Calculated properties

Calculations on the recoil ejection of H from the surface of H/Si₀.₅Ge₀.₅(100)-(2×1) (1 H per dimer atom) + HCl (3.3 nm⁻²) (kick along the outward normal to the H atom, which has 1 H-Ge bond to the surface and lies 2.10 Å below the highest atom, 1.22 nm² cell at 0 K) with r2SCAN molecular dynamics (remark: not checked against measurements) yield an energy threshold for recoil-induced ejection (E_thr) of 3.25 eV and a recoil threshold in units of the frozen-atom removal energy of 1.02.
With r2SCAN molecular dynamics, we obtain for the recoil ejection of F from the surface of AlN(0001), with NH2 on three in four of the top Al atoms and NH3 on the rest, then modified (NH2 replaced by F: 1.0 per nm²) (kick along the outward normal to the F atom, which has 1 F-Al bond to the surface and lies 0.80 Å below the highest atom, 1.00 nm² cell at 0 K) (remark: not checked against measurements; it probably comes clear as an ion, and the cost of making it neutral is counted) an energy threshold for recoil-induced ejection (E_thr) of 8.74 eV and a recoil threshold in units of the frozen-atom removal energy of 1.18.
Calculations on the recoil ejection of MgF from the surface of initially clean MgO(100) in which O is replaced by 2 F, 8.5 per square nanometre (kick along the outward normal to the group MgF as a whole with ligands that it shared with its neighbours, which has 3 Mg-F, 1 Mg-O and 1 F-Mg bonds to the surface and whose Mg is outermost, 1.41 nm² cell at 0 K) with r2SCAN molecular dynamics (remark: not checked against measurements; a weaker kick sends it skimming sideways, and might free it in the end; the threshold for a recoil of one of its atoms alone could be quite different) yield a threshold recoil energy at which the Mg leaves as MgF₂ of 9.38 eV.
Calculations on the recoil ejection of O from the surface of bare rutile SnO2(110) (kick 25° from the outward normal at a random open azimuth to the O atom, which has 2 O-Sn bonds to the surface and is outermost, 1.29 nm² cell at 0 K) with r2SCAN molecular dynamics (remark: not checked against measurements; not converged with the k-mesh) yield an energy threshold for recoil-induced ejection (E_thr) of 6.39 eV and a recoil threshold in units of the frozen-atom removal energy of 1.16.